First-principles data

gaseous Rh(CO)4 by ωB97X-D3(BJ) → dipole moment 0.00 D
wurtzite gallium nitride, N vacancy defect complexed with an interstitial H atom (Vac_N–H_i), net magnetization 1 μB (q = +1), 0 μB (q = 0) by DD-r2SCAN + one-dimensional multiphonon theory with HSE06 coupling (remark: one charge is never the lowest (negative U); such values missed their lab check badly, and real capture can be far faster) → direct multiphonon capture cross-section at 300 K (hole capture at charge 0) 5.2e-20 cm²
cyclo[C(CH(CH3)2)CH2CH2CH(CH3)CHCH]_ad → cyclo[C(CH(CH3)2)CH2CH2C(CH3)CHCH]_ad + H_ad on the (0001) surface of Ru by optB88-vdW//rev-vdW-DF2 (remark: not checked against measurements) → reaction energy (each species adsorbed separately) -0.04 eV
gas-phase dissociation IrMeF2⁺ → IrF2⁺ + CH3 by ωB97M-V//ωB97X-D3(BJ) (remark: not checked against measurements) → dissociation energy at 0 K 3.20 eV
H_i point defect near the interface of a-HfO2 on a-InGaZn4O7, a-HfO2, 2.7 Å from interface 1, 1 O (q = +1) or 1 Ga + 1 Zn (q = -1) neighbors, EF at a-InGaZn4O7 VBM, chemical potential from the H2 molecule by r²SCAN (remark: one site in one model; its depth differs with its charge; not checked against measurements) → formation energy (charge -1) 2.68 eV
non-crystalline In–Ga–Zn oxide with [In]:[Ga]:[Zn] = 1:1:2, O atom (bonded to 2 In and 1 Ga; 3.05 Å from the defect) at interstitial H (charge -1; as H on metal; nearest metals Ga at 1.7 Å, In at 1.9 Å, Zn at 2.7 Å, In at 3.1 Å and Zn at 3.2 Å) by r²SCAN (remark: not checked against measurements; a learned potential made the glass; usually not the lowest form at this charge; without the cell's charged background, about 0.2 eV higher per unit of positive charge; with the core hole its sign may differ) → initial-state O 1s binding-energy shift (relative to its element's mean in the defect-free film) -0.70 eV, initial-state O 1s binding-energy shift (relative to the same atom without the defect) 0.36 eV
non-crystalline In–Ga–Zn oxide with [In]:[Ga]:[Zn] = 5:1:6, O atom (bonded to 1 Ga and 3 Zn; 3.00 Å from the defect) at interstitial H (charge -1; as H on metal; nearest metals Zn at 1.7 Å, In at 2.0 Å, In at 2.6 Å, Zn at 3.0 Å and Ga at 3.1 Å) by LAK on r2SCAN geometries (remark: such values missed their lab check; a learned potential made the glass; usually not the lowest form at this charge) → quadrupole coupling C_Q of ¹⁷O -2.85 MHz
the intermediate in the aqueous cleavage of the Ge-H bond of GeH(GeH3)2-H (a cluster model of germanium) by OH⁻ with N(CH3)4⁺, 3 further explicit waters, etchant at 1 mol/L, its parts already together, direct path with no adduct; at this point: with the bond broken and a new group on the center by ωB97M-V/SMD//B3LYP-D4 → intrinsic atomic orbital charge on the central Ge 0.56 e, intrinsic atomic orbital charge on the leaving H -0.59 e, Ge-O Wiberg bond order (new bond) 0.75
fourth transition state in the aqueous cleavage of the Si-N bond of Si(OH)3-NH2 (a cluster model of silicon nitride) by NH2O⁻, 3 further explicit waters, etchant at 1 mol/L, associative path; at this point: Si-N breaks by B3LYP-D4/C-PCM → Si-N distance (bond to the leaving group) 2.383 Å, magnitude of the imaginary frequency 173 cm-1
amorphous InGaZnO4 (cooled at 3 K/ps), Zn atom (bonded to 4 O; 3.81 Å from the defect) at an O vacancy (charge 0; the missing O was bonded to 1 In, 1 Ga and 2 Zn; nearest metals Zn at 1.4 Å, Zn at 1.7 Å, In at 2.3 Å, Ga at 2.7 Å and Ga at 3.1 Å) by r²SCAN (remark: such values missed their lab check; a learned potential made the glass; includes a lasting rearrangement of the glass) → quadrupole coupling C_Q of ⁶⁷Zn 24.9 MHz, field-gradient asymmetry η 0.27
3C-silicon carbide [#216], O substituting for C (OC), q = +2, n_def = 1 × 10²⁰ cm⁻³, no scattering by free carriers by PBEsol (partly with r2SCAN force constants) + T-matrix and Boltzmann transport (remark: the same calculation in r2SCAN missed its lab check on dopants that give free carriers; the defect's scattering is probably a little low; may not be converged in the phonon mesh) → lattice thermal conductivity at 200 K 434 W/(m K), lattice thermal conductivity at 400 K 210 W/(m K), lattice thermal conductivity at 600 K 142 W/(m K)
dried amorphous SiO2 surface exposing strained Si sites (free OH density 1.4 nm⁻²), reaction Ru(tmm)(CO)3 → Ru(tmm)(CO)2* + CO (Ru(tmm)(CO)3 = tricarbonyl(trimethylenemethane)ruthenium) at a full inhibitor layer of aniline (bound by aniline → C6H6N* + H*; 1.4 per nm²), less one molecule per cell,, 1.45 nm² surface unit cell, gas-phase pressure of 10 Pa by transition-state theory on rev-vdW-DF2//r2SCAN+rVV10 (remark: not checked against measurements; an unconfirmed saddle; one patch of a glass that a learned potential made; the slab has a lower form; with estimated vibrations) → log10 of the rate constant of the reaction from the adsorbed state in s⁻¹ (250 °C) -4.0
the gas-phase reaction NbBr3 → NbBr2 + Br by ωB97M(2)//PBE0-D3(BJ) (remark: not checked against measurements) → reaction enthalpy at 298 K 353.0 kJ/mol
SiH3SiH adsorbed on Co/Si-terminated CoSi(100) by RPBE//rev-vdW-DF2 (remark: the same calculation in rev-vdW-DF2 missed its lab check) → formation energy (against SiH4(g) and H2(g)) -1.11 eV
AlH2(CH2CHCH2) adsorbed on Al/Ir-terminated IrAl(110) by RPBE//rev-vdW-DF2 (remark: the same calculation in rev-vdW-DF2 missed its lab check; a bond is so stretched that an adsorbate may be little more than its pieces) → adsorption energy (negative if bound) -2.96 eV, formation energy (against Al(s), CH4(g) and H2(g)) 1.39 eV
Zr on W's site beside an adatom of H in free-standing monolayer 2H-WSe2 by rev-vdW-DF2 (remark: the same atoms are lower as another defect; a lower bound, as the guest's own compounds aren't counted; not checked against measurements) → formation energy when neutral (W-rich, with Zr from hcp Zr and H from H2 gas) -0.50 eV, formation energy when neutral (Se-rich, with Zr from hcp Zr and H from H2 gas) -1.98 eV
hydroxylated monoclinic ZrO2(-111), with 4.5 bridging OH per nm², reaction [C4H8O]H* + Ru(EtCp)2 → [C4H8O]Ru(EtCp)* + EtCpH (Ru(EtCp)2 = bis(ethylcyclopentadienyl)ruthenium) at a full inhibitor layer of butanal (bound by butanal + H* → C4H9O*; 3.0 per nm²), less one molecule per cell,, 1.33 nm² cell by rev-vdW-DF2//r2SCAN+rVV10 (remark: not checked against measurements; an unconfirmed saddle) → transition-state energy (relative to the separated reactants) 1.72 eV, activation barrier (from the adsorbed state) 2.67 eV
wet-etch step in which aqueous OH⁻ breaks the Ga-P bond of the GaP cluster model Ga(OH)2(H2O)-PH2, with 4 extra water molecules treated explicitly, 1 mol L⁻¹ etchant, via hydrolysis by PBE0-D3(BJ)/SMD//B3LYP-D4 (remark: this method missed its lab check; the vibrations don't confirm a saddle; the metal has fewer neighbors than in many solids, so may react far more easily than its film; the metal may hold too few waters; ωB97M-V's barriers on metals are below measured ones) → Gibbs energy barrier at 25 °C (largest rise from the reactants or any minimum reached first) 91.7 kJ/mol, log10 of the Eyring rate per bond in s⁻¹ (25 °C, 1 mol/L of etchant) -3.3
amorphous TiO2 surface with an OH density of 4.1 nm⁻², reaction [C5H7O2]* + Ru(tmm)(CO)3 → [C5H7O2]Ru(tmm)(CO)2* + CO (Ru(tmm)(CO)3 = tricarbonyl(trimethylenemethane)ruthenium) at a full inhibitor layer of acetylacetone (enol) (bound by Hacac + OH* → C5H7O2* + H2O; 2.0 per nm²), less one molecule per cell,, A = 1.46 nm² per cell by HSE06-D3(BJ)//r2SCAN+rVV10 (remark: not checked against measurements; an unconfirmed saddle; one patch of a glass that a learned potential made) → transition-state energy (relative to the separated reactants) 1.19 eV, activation barrier (from the adsorbed state) 2.07 eV
Ir(111) slab with a p(2×2) array of O adatoms in threefold fcc positions (¼ monolayer), C atom (bonded to 3 H and C) of intact adsorbed acetic acid, adsorption density 0.98 nm⁻² by r2SCAN ΔSCF on r2SCAN+rVV10 geometries (remark: not checked against measurements; at best metastable, as a reacted form is lower; the hole is probably overscreened in this small cell) → core-level C 1s binding-energy shift (relative to C bonded to 3 H and C in gaseous AcOH, after adding the adsorbate-free surface's work function) -0.43 eV, final-state (screening) part of the C 1s shift (relative to C bonded to 3 H and C in gaseous AcOH, after adding the adsorbate-free surface's work function) -1.61 eV
the gas-phase dissociative electron attachment e⁻ + GeCl4(py) → GeCl3(py) + Cl⁻, py: pyridine by PBE0-D3(BJ)//ωB97X-D3(BJ) (remark: not checked against measurements) → thermochemical threshold energy at 0 K -0.28 eV
gaseous ZrF(OH)2, name: fluorodihydroxozirconium by B2GP-PLYP-D3(BJ)//ωB97X-D3(BJ) (remark: not checked against measurements) → vertical ionization energy 7.03 eV, adiabatic ionization energy 6.83 eV, vertical electron affinity 0.42 eV, adiabatic electron affinity 0.50 eV, anion vertical detachment energy 0.81 eV
the gas-phase dissociative ionization e⁻ + SiEt(NMe2)3 → Si(NMe2)3⁺ + C2H5 + 2 e⁻ by B2GP-PLYP-D3(BJ)//ωB97X-D3(BJ) (remark: not checked against measurements) → thermochemical threshold energy at 0 K 8.47 eV
m-hafnia, Sc substituting for Hf (ScHf), charge 0, spin 1/2, about C1 symmetry, nucleus: O with 3 Hf at 2.04 to 2.19 Å, 2.7 Å from the atom with the most spin by PBEsol on HSE06 geometries (remark: a lower, rearranged state exists; the sign means little, as η is near 1) → quadrupole coupling eQVzz/h of ¹⁷O -1.39 MHz